formula & case & theory & remark & segregation energy at the most stable site, relative to a substitutional site in bulk Ru (negative = favorable segregation) [eV] \\
\hline
Mn at the [12̄10](101̄3) STGB in hcp Ru (tilt axis [12̄10], boundary plane (101̄3)) & one solute atom per 0.67 nm² & DFT-PBEsol & the same calculation in r2SCAN missed its lab check & -0.18 \\